Simulation summary

formula & space group & theory & remark & result \\
\hline
ordered Mg0.5Zn0.5O & I4_1/amd, tetragonal & r²SCAN & - & stabilisation energy of the self-trapped hole relative to the delocalised hole 0.06 eV; hole polaron level depth (ε_pol − E_VBM) 0.84 eV \\
Cs9Rb10In(N3)20 & P1, triclinic & r2SCAN+rVV10 & - & stabilisation energy of the self-trapped hole relative to the delocalised hole 1.19 eV; hole polaron level depth (ε_pol − E_VBM) 2.56 eV \\
BaPbZr2O6 & R3, rhombohedral & r²SCAN & - & stabilisation energy of the self-trapped hole relative to the delocalised hole 0.54 eV; hole polaron level depth (ε_pol − E_VBM) 1.38 eV \\
indium(I) tetrafluoroborate (InBF4) & Pnma, orthorhombic & r2SCAN+rVV10 & - & stabilisation energy of the self-trapped hole relative to the delocalised hole 1.84 eV; hole polaron level depth (ε_pol − E_VBM) 3.89 eV; hole polaron hopping barrier 0.69 eV \\
LiZnAlS3 & P2_1, monoclinic & r²SCAN & - & stabilisation energy of the self-trapped hole relative to the delocalised hole 0.04 eV; hole polaron level depth (ε_pol − E_VBM) 0.48 eV \\
ordered Ba0.5Sr0.5O & R-3m, rhombohedral & r²SCAN & - & stabilisation energy of the self-trapped hole relative to the delocalised hole 0.40 eV; hole polaron level depth (ε_pol − E_VBM) 1.59 eV \\
(CO2)(SO2F2) & P-42_1m, tetragonal & r2SCAN+rVV10 & no self-trapped carrier was found & stabilisation energy of the self-trapped hole relative to the delocalised hole 0.00 eV \\
LiPa3O8 & I4/mmm & r²SCAN & - & stabilisation energy of the self-trapped hole relative to the delocalised hole 0.19 eV; hole polaron level depth (ε_pol − E_VBM) 0.92 eV \\
Sr3Al(BO3)3 & R-3 & r²SCAN & - & stabilisation energy of the self-trapped hole relative to the delocalised hole 0.89 eV; hole polaron level depth (ε_pol − E_VBM) 2.21 eV \\
Nb4O9(O2) & P1, triclinic & r²SCAN & - & stabilisation energy of the self-trapped hole relative to the delocalised hole 0.96 eV; hole polaron level depth (ε_pol − E_VBM) 2.06 eV \\
Be8(SeO5)(SeO4)7 & P1 & r²SCAN & - & stabilisation energy of the self-trapped hole relative to the delocalised hole 1.41 eV; hole polaron level depth (ε_pol − E_VBM) 2.92 eV \\
Mg2Zn2Ta2O9 & P-3c1, trigonal & r²SCAN & - & stabilisation energy of the self-trapped hole relative to the delocalised hole 0.46 eV; hole polaron level depth (ε_pol − E_VBM) 1.84 eV \\
Li2SrGeS4 & I-42m, tetragonal & r²SCAN & no self-trapped carrier was found & stabilisation energy of the self-trapped hole relative to the delocalised hole 0.00 eV \\
Cs6In5AlF18 & P-3m1, trigonal & r2SCAN+rVV10 & - & stabilisation energy of the self-trapped hole relative to the delocalised hole 1.29 eV; hole polaron level depth (ε_pol − E_VBM) 2.47 eV \\
CaTa2O6 & Pmc21 & r²SCAN & - & stabilisation energy of the self-trapped hole relative to the delocalised hole 0.75 eV; hole polaron level depth (ε_pol − E_VBM) 1.96 eV \\
BeScB3O7 & C222_1, orthorhombic & r²SCAN & - & stabilisation energy of the self-trapped hole relative to the delocalised hole 0.67 eV; hole polaron level depth (ε_pol − E_VBM) 1.95 eV \\